DFT results

According to r2SCAN, KIrZnH<sub>6</sub> (space group P312) has an occupation n_3p per K atom of 6.0, a centroid of the occupied K 3p PDOS (E<sub>VBM</sub> = 0) of -13.11 eV, an occupation n_5d per Ir atom of 8.1, a centroid of the occupied Ir 5d PDOS (E<sub>VBM</sub> = 0) of -1.69 eV, an occupation n_3d per Zn atom of 10 and a centroid of the occupied Zn 3d PDOS (E<sub>VBM</sub> = 0) of -5.52 eV.
According to r2SCAN, Pd5Ga3 (space group Pbam) has a L* of 81, an a* of 0.00, a b* value of 6 and a C* (CIELAB color) of 6.
According to r2SCAN, Mg<sub>7</sub>Zr (space group Fm-3m) has a cell volume per atom of 22.6 Å³/atom.
At the r2SCAN+rVV10 level, AuF2 (space group Immm) shows a modulus of elasticity in shear of 14.0 GPa, an elastic modulus of 37.8 GPa, a Poisson's coefficient ν of 0.35, a density of 8.42 g/cm^3, a bulk modulus of elasticity of 31.4 GPa and an A<sub>U</sub> of 8.6.
At the r2SCAN+rVV10 shifted to the HSE06 gap level, Rb3Ce2TmS6 (space group C2/m) shows a refractive index in the long-wavelength limit of 2.00, a high-frequency dielectric constant of 3.99, a 589 nm refractive index of 2.05, a birefringence Δn at long wavelengths of 0.083, a birefringence at 589 nm of 0.097 and an Abbe coefficient of 25.
At the r2SCAN+rVV10 level, In8Bi3 (space group C2/m) shows a Re(ε) at 633 nm of -29 and an imaginary part of the dielectric constant at a wavelength of 633 nm of 30.
At the r2SCAN+rVV10 level, Ba<sub>7</sub>Bi<sub>2</sub>AsO<sub>2</sub> (space group I4/mmm) shows a ratio of absorption cross-section to particle volume for a small sphere suspended in water at wavelengths of 400 to 700 nm of 11 μm²/μm³ and a ratio of absorption cross-section to particle volume for a small sphere suspended in water at wavelengths of 700 to 1350 nm of 4.4 μm²/μm³.
According to r2SCAN, Ra<sub>3</sub>MgTaNbO<sub>9</sub> (space group P3m1) has an occupation n_5d per Ta atom of 2.4, a centroid of the occupied Ta 5d PDOS (E<sub>VBM</sub> = 0) of -3.02 eV, an occupation n_4d per Nb atom of 2.6, a centroid of the occupied Nb 4d PDOS (E<sub>VBM</sub> = 0) of -3.12 eV, an occupation n_2p per O atom of 5.1 and a centroid of the occupied O 2p PDOS (E<sub>VBM</sub> = 0) of -1.73 eV.